Simulation summary

Formula  Symmetry  System  Theory  Remark  Result
C2H6Cd  P21/c, #14  fixed C2H6Zn cell  r²SCAN+SOC  -  calculated lowest direct bandgap 3.997 eV
C6H5N3OS  P21  -  vdW-DF-cx  -  calculated lowest direct bandgap 2.556 eV
ScGe2SbTe5  P3m1, #156  under 1 GPa  r²SCAN0  doubtful  calculated lowest direct bandgap 1.131 eV
C3H3BrO2  Cmc21, #36  under 1 GPa  OFR2  -  calculated lowest direct bandgap 3.044 eV
BaLiTeF  P4/nmm, #129  -  RS-DDH  -  calculated lowest direct bandgap 3.880 eV
ZnCdGe2As4  I-4, #82  -  r2SCAN  -  calculated lowest direct bandgap 0.298 eV
Cu2In2SiGeSe8  C2  -  vdW-DF2  -  calculated lowest direct bandgap 0.859 eV
montroydite (HgO)  Pnma, #62  -2.4% isotropic strain within the (010) plane  HSE06+D3  -  calculated lowest direct bandgap 3.165 eV; m_h* (harmonic average over directions) 1.236 m_0; elastic strain energy 6.455 meV atom⁻¹; mean in-plane normal stress in the tension-positive convention -2.675 GPa
CH7P7O4  Pc, #7  -  r²SCAN+D3(BJ)-ATM  -  calculated lowest direct bandgap 1.660 eV
C2H3As  Cmc21, #36  -  LDA  -  calculated lowest direct bandgap 2.238 eV
Al4InPSb4  I-4, #82  under 1 GPa  mBJ  -  calculated lowest direct bandgap 2.001 eV
Ga3BP4  I-42m  at 6 GPa  MVS  -  calculated lowest direct bandgap 1.513 eV
VCsCl6  C2/m, #12  -  r²SCAN+SOC  -  calculated lowest direct bandgap 1.022 eV
BaSbSe2F  P21/c, #14  -  GW (G0W0@r²SCAN)  -  calculated lowest direct bandgap 2.490 eV
TaMg2N3  C2/m, #12  -  PBEsol  -  calculated lowest direct bandgap 1.474 eV
chloranil (C6Cl4O2)  -  -1.5% isotropic strain within the (001) plane  DSH  -  calculated lowest direct bandgap 4.383 eV